crystal, space group, system, method, remark, E_vac − E_F [eV]
Ta5Ru, -, "(010) film, about 14 Å thick ({110} on the underlying cubic axes)", r²SCAN, -, 4.81
Au₃Sn₄, -, "(100) slab, ca. 8 Å thick, in the ordered crystal's own setting, outermost Sn sites occupied by Bi", GGA-PBEsol, -, 4.19
Sc5ZrP6, C2/m, "(010) surface, 11.1 Å film", vdW-DF-cx, -, 3.66
(100) monoclinic Pd₈AgZn₂ surface, No. 12, 6.5-Å-thick slab, r²SCAN, -, 4.72
(112̄0) rhombohedral CaMgAu₂ surface, No. 166, 7.0-Å-thick slab, DFT-LDA, -, 3.40
(100) tetragonal CaCo₂Sn₂ surface, No. 139, 4.2-Å-thick slab, r²SCAN, -, 3.97
(111) cubic Ca₂Rh₆B surface, No. 225, 14.0-Å-thick slab, r2SCAN+rVV10, -, 3.97
(100) orthorhombic BaSrAu₄ surface, No. 71, 9.5-Å-thick slab, r²SCAN, -, 3.23
YNiCu, -, "(110) slab, thickness t ≈ 9 Å (ordered-cell indices)", GGA-PBEsol, -, 3.23
(010) monoclinic Au₃Sn₂Sb surface, No. 15, 8.5-Å-thick slab, GGA-PBEsol, -, 4.52
Hf3O, P6322, "(11-20) surface, 8.3 Å film", r2SCAN+D3(BJ), -, 3.50
(100) orthorhombic Nd₂Ni₂Al surface, No. 71, 4.1-Å-thick slab, GGA-PBEsol, -, 3.07
(010) orthorhombic VWGeSi₃ surface, No. 38, 9.0-Å-thick slab, GGA-PBEsol, -, 4.36
(100) tetragonal Zr₂Co₂Cu surface, No. 127, 13.2-Å-thick slab, optB88-vdW, -, 3.31
(100) tetragonal LaNi₂BiAs surface, No. 129, 8.8-Å-thick slab, WC, "doubtful: the cells may differ in a second way, such as a distortion that only some of them made, so their differences needn't come from the stated change", 3.97
TaO2, P21/c, "(001) surface, 7.6 Å film", HSE, -, 4.40
(001) monoclinic In₃Se₂S₂ surface, No. 12, 6.6-Å-thick slab, GGA-PBEsol, -, 4.72
(100) orthorhombic NaCuF₃ surface, No. 62, 11.1-Å-thick slab, DFT-LDA, doubtful, 6.42
(110) tetragonal Fe₂CuAl₃ surface, No. 123, 6.1-Å-thick slab, DFT-LDA, -, 4.97
(001) orthorhombic Nb₅Ru₆Pd surface, No. 71, 12.7-Å-thick slab, r²SCAN, -, 4.60
(100) monoclinic Au₂Cu₈Si surface, No. 12, 6.3-Å-thick slab, r²SCAN, -, 4.58
SnSe₂, -, "phosphorus substituting for selenium (PSe) in a sheet, substituted fraction x = 1/24", HSE, -, 6.50
TaPt, Pmma, "(001) surface, 5.0 Å film", r2SCAN+SOC, -, 4.24
Ti₂C, -, "(100) slab, approx. thickness 10 Å, Ta instead of the outermost Ti", rMS-RPBEl, -, 3.31